{"compound": "orthorhombic Pd4Ni2Ge3", "space_group": "#38", "method": "TPSS", "average DOS within approximately ±0.4 eV of the Fermi level [states/eV per atom]": 0.305}
{"compound": "orthorhombic Cu3Al", "space_group": "#59", "method": "PBE", "average DOS within approximately ±0.4 eV of the Fermi level [states/eV per atom]": 0.317, "max. Γ phonon freq. (computed cell) [1/cm]": 301.0}
{"compound": "trigonal Ge2InSbTe5", "space_group": "#156", "system": "V_Sb×, supercell size: 36 atoms", "method": "r2SCAN+rVV10", "remark": "doubtful", "average DOS within approximately ±0.4 eV of the Fermi level [states/eV per atom]": 0.277}
{"compound": "GeSi2C2Sn", "space_group": "Cm", "method": "r2SCAN", "average DOS within approximately ±0.4 eV of the Fermi level [states/eV per atom]": 0.054}